DFT results

At the r2SCAN level, V2In2O7 in C2/m shows a volume per atom of 13.3 Å³ per atom. At the r2SCAN level, AlInAg2O4 in P-3m1 shows a volume per atom of 12.8 Å³ per atom.